ordered Mo0.5W0.5N (space group P-6m2), (11-20) facet, 8.5 Å thick film by r²SCAN -> DOS within ~0.2 eV of EF 0.415 states/eV per atom
Pt2SSe3 (space group P2/m), sheet, 2 layers by r2SCAN+rVV10 -> work function φ 4.8 eV
TiMoN2 (space group P-6m2), (11-20) facet, 8.5 Å thick film by MACE-MPA-0 (machine-learned potential) -> surface energy γ 2.2 J/m²
La2WO6 (space group I-42m) by GGA-PBEsol -> lattice constant a 4.258 Å, unit-cell parameter c 16.23 Å, ρ 6.297 g/cm³, average nearest-neighbour interatomic distance 2.063 Å, mean W–neighbor distance (4 nearest neighbors) 1.786 Å
SnSSe (space group P21/m), sheet, 1 layer by PBE+D3(BJ) -> VBM depth below vacuum 6.1 eV
W2Ga5 (space group P4/mbm), (100) facet, 4.5 Å thick film by r2SCAN+rVV10 -> DOS within ~0.2 eV of EF 0.345 states/eV per atom
AgPS3 (space group C2/m), (110) facet, 22.6 Å thick film by vdW-DF-cx -> calculated E_gap 1.4 eV
PtCu4 (space group Immm) by GGA-PBE -> DOS within ~0.2 eV of EF 0.367 states/eV per atom
ordered Sn0.5Si0.5O2 (space group C222_1) by HSE06@PBE -> calculated E_gap 4.8 eV
ordered Sn0.5Ge0.5O2 (space group P2_1/c), (001) facet, 4.9 Å thick film by PBE+D3(BJ) (remark: doubtful: it includes the strain energy of another functional's geometry) -> surface energy γ 1.5 J/m²
TaWS4 (space group Pm), two-dimensional crystal, 1L nanosheet by r2SCAN+D3(BJ) -> ΔHf -1.0 eV atom⁻¹
HgS, thin film exposing the (110) face, thickness ~10 Å, Te replacing the outermost S atoms by GGA-PBEsol -> average nearest-neighbour interatomic distance 2.549 Å, thickness between the outermost atoms 9.461 Å, nearest-neighbour distance from a substitution site to the rest of the slab 2.737 Å
rutile SnO2 (space group P4_2/mnm), (001) facet, 9.6 Å thick film by SCAN -> calculated direct band gap 1.068 eV [lab value: SnO2 (P42/mnm): band gap 3.5 eV (n-type electrode)]
Mg2CdZn3O6 (space group P3m1), nitrogen on the oxygen site (site 3 of 6), site fraction 1/18 by r2SCANh (remark: doubtful) -> calculated width of the largest electronic gap close to EF 1.005 eV
δ-HfN by WC+SOC -> DOS within ~0.2 eV of EF 0.306 states/eV per atom, mean Fermi speed 10.61 10⁵ m/s
InAlAsSb (space group R3m), (11-20) facet, 8.6 Å thick film by SevenNet-0 (machine-learned potential) -> surface energy γ 0.3 J/m²